Ag3ScSb2S6 (P-31c); r2SCAN+rVV10; volume: 25.0 Å³ per atom
Zn₂LiPSe (R3m); r2SCAN+rVV10; shear modulus: 40 GPa; Young's modulus: 100 GPa
ordered RbSn₀.₂₅Ge₀.₂₅Si₀.₅ (I4̄); r2SCAN+rVV10; magnetic moment: 0.00 μB per atom
chalcopyrite BeSnAs2 (I-42d); r2SCAN meta-GGA; volume: 22.2 Å³ per atom
Pb₃AgMg₄ (P4/mmm); r2SCAN meta-GGA; density: 7.25 g/cm³; energy above competing phases: 63 meV/atom; cohesive energy: 2.36 eV/atom; states at Fermi level: 0.35 per eV per atom
La2O2(O2) (C2/m); GGA-PBEsol; volume: 15.7 Å³ per atom
Hg₂ReV₂Ti (P4/nmm); r2SCAN meta-GGA; density: 11.71 g/cm³; energy above competing phases: 94 meV/atom; cohesive energy: 3.89 eV/atom; states at Fermi level: 0.69 per eV per atom
PbTlHf₁₂Ge₄C₆ (P6̄); r2SCAN meta-GGA; shear modulus: 99 GPa; Young's modulus: 245 GPa
Ba2LuScH2O4 (P3121); r2SCAN meta-GGA; volume: 14.9 Å³ per atom
LiMoO₆As (Pna2₁); r2SCAN+rVV10; magnetic moment: 0.00 μB per atom
UY₇Tl₄Cl₂₈ (P1); r2SCAN+rVV10; calculated band gap: 1.32 eV
CdBa₂As₂ (Cmc2₁); r2SCAN meta-GGA; bulk modulus: 38 GPa